## a-Ge₂₅Si₁₁Se₆₄
r²SCAN+rVV10 results
remark: a learned potential made the glass
density: 3.88 g/cc

## amorphous Ge35Sb7Te58
a learned potential results
density: 5.611 g/cc
number density of atoms: 31.303 atoms/nm³
average coordination number: 3.067